ωB97M-V without VV10//ωB97X-D3(BJ) run on gaseous SnHF2, name: difluorohydridotin (remark: not checked against measurements) finished: isotropic static electronic polarizability = 5.84 Å^3
PBEsol ΔSCF on r2SCAN+rVV10 geometries run on bare, unpassivated NiSi(010) (space group No. 62, Pnma setting, b shortest), C atom (bonded to 3 H and N; one of 3 alike) of intact adsorbed AlH3(NMe3), coverage 0.89 per nm² (remark: its lab check passed, but had no case like this; the thin slab distorts; the surface is metastable, as it has a lower form; at best metastable, as a reacted form is lower; the hole is probably overscreened in this small cell) finished: C 1s XPS peak position on a Fermi-referenced binding-energy scale calibrated with one measured line = 287.39 eV
scalar-relativistic LDA run on two-atom system of uncharged C and V in free space, lowest electronic state found, head-on collision, by centre-of-mass energy (remark: not checked against measurements) finished: distance of closest approach r0 at E = 1 eV = 1.159 Å, distance of closest approach r0 at E = 3 eV = 1.120 Å, distance of closest approach r0 at E = 10 eV = 1.025 Å, distance of closest approach r0 at E = 30 eV = 0.887 Å, distance of closest approach r0 at E = 100 eV = 0.699 Å, distance of closest approach r0 at E = 300 eV = 0.520 Å
r2SCAN+rVV10//rev-vdW-DF2 run on NH2NH adsorbed on Rh(111) precovered with 3.0 CH2CHCH2 per nm², 1.01 nm² cell (remark: the same calculation in rev-vdW-DF2 missed its lab check on clean surfaces; the slab's lower magnetic state isn't used) finished: ΔEf [NH3(g)/H2(g) reference] = 0.87 eV, coverage-induced change in adsorption energy from the clean surface (positive if weaker) = 0.45 eV
ωB97M-V/SMD//B3LYP-D4 with no outer waters run on [TaOF3(OH)(H2O)]⁻(aq), distorted octahedral, singlet finished: minimum Ta–F Wiberg bond order = 0.58, max Wiberg BO for Ta–F bonds = 0.61, Wiberg bond index between tantalum and the oxo oxygen = 1.67, Ta–hydroxido Wiberg BO = 0.80, Wiberg index of the tantalum–water bond = 0.19
LDA run on superlattice of alternating (001) layers of perovskite SrTiO3 and BaZrO3, 1 and 1 cation planes in turn, stress-free, space group Pc, pseudocubic axes a ≤ b, single domain at 0 K and fixed strain (remark: the same calculation in r2SCAN+rVV10 missed its lab check; the cell is polar, so this may be a frozen ferroelectric's response; omits the quantum motion that keeps real SrTiO3 non-polar) finished: smallest eigenvalue of the static dielectric tensor = 34.5, intermediate principal static relative permittivity = 48.5, maximum static dielectric eigenvalue ε_max = 48.9
r2SCAN+rVV10 run on SiH2Cl2/(2×2)-O/Ir(111) with a quarter monolayer of fcc-site O, coverage 0.98 per nm², intact (remark: at best metastable, as a reacted form is lower in r2SCAN+rVV10) finished: shortest bond from adsorbate H to surface Ir = 1.75 Å, largest change in Si-H bond length on adsorption = 0.077 Å, largest change in Si-Cl bond length on adsorption = -0.021 Å
harmonic transition-state theory on RPBE//rev-vdW-DF2 run on elementary step HCN* + * → CH* + N* on Mo3Si(110) with Si termination finished: log10(k1/s⁻¹), forward step, T = 200 °C = 3.9, log10(k1/s⁻¹), forward step, T = 300 °C = 5.5, log10(k1/s⁻¹), forward step, T = 400 °C = 6.7, common logarithm of the rate constant of the back reaction in s⁻¹ per site, at 300 °C and unit coverages = 4.5, log10 of the reaction probability per incident gas molecule at 300 °C = -6.4